compound & symmetry & system & functional & remark & result & observed \\
\hline
Ca2AuCu & P4/mmm & Zn substituting for Cu, 1 in 8 & r2SCAN+SOC & doubtful: it includes the strain energy of another functional's geometry & energy of substitution -0.43 eV & - \\
perovskite YTiO3 & Pnma & - & LDA+U & - & largest local spin magnetic moment μ$_{spin}$ 0.856 Bohr magnetons & ordered moment = 0.77 μB (powder, for Ti, low temperature, neutron diffraction) \\
hexagonal BrLi$_{10}$N$_{3}$ & P$\bar{6}$m2, no. 187 & neutral $\mathrm{V_{Li}}$ (12-fold site), 28-atom supercell, referenced to the pure elements & PBEsol+D3 & - & ΔE$_{f}$ 3.04 eV & - \\
orthorhombic ordered GaP$_{0.5}$As$_{0.5}$ & Pmc2$_{1}$, no. 26 & neutral $\mathrm{V_{Ga}}$ (site 3 of 4), supercell of 32 atoms & hybrid DFT (HSE06) & - & theoretical largest gap near E$_{F}$ 1.344 eV & undoped GaP0.5As0.5 (alloy, F-43m): band gap = 2.05 eV \\
cubic BMgO$_{3}$Rb & P2$_{1}$3, no. 198 & - & SCAN & - & strong-absorption onset (α = 10 μm⁻¹) 6.742 eV; reflectivity R(λ = 589 nm) 5.488 %; 589 nm refractive index 1.612; imaginary part of the refractive index at 589 nm 0.000; 193 nm refractive index 1.881; imaginary part of the refractive index at 193 nm 0.108 & - \\
monoclinic ordered In$_{0.8}$Al$_{0.2}$P$_{0.8}$Sb$_{0.2}$ (11$\bar{2}$0) & Cm, no. 8 & 6.3 Å slab & hybrid DFT (HSE06) & - & conduction band minimum below the vacuum level 4.40 eV & - \\
Sr3AlO & Pm-3m & - & HSE12 & - & density of states N(E) averaged over approximately E$_{F}$ ± 0.4 eV 0.548 states/eV per atom; stiffness matrix element C11 36.24 GPa; stiffness matrix element C12 46.38 GPa; stiffness matrix element C44 37.44 GPa & - \\
trigonal BiIn$_{4}$Sb$_{3}$Sn$_{4}$ & P3m1, no. 156 & - & hybrid DFT (HSE06) & - & density of states N(E) averaged over approximately E$_{F}$ ± 0.4 eV 0.334 states/eV per atom & - \\
Ta2VW3 & P4/mmm & (110) surface, 4.5 Å film & DFT (PBEsol) & - & surface energy per unit area 3.14 J/m² & - \\
orthorhombic SiTiW (0 0 1) & Pnma, no. 62 & 8.0 Å slab & hybrid DFT (HSE06) & - & density of states N(E) averaged over approximately E$_{F}$ ± 0.2 eV 0.400 states/eV per atom & - \\
monoclinic Mo$_{2}$Se$_{5}$TeV & Cm, no. 8 & freestanding sheet, 2 ML & rVV10 & doubtful & vacuum work function 5.46 eV & - \\
rhombohedral Bi$_{8}$ClSe$_{5}$ & R$\bar{3}$m, no. 166 & dopants far apart & rVV10 & doubtful & energy of the pair relative to the two isolated defects 0.248 eV & - \\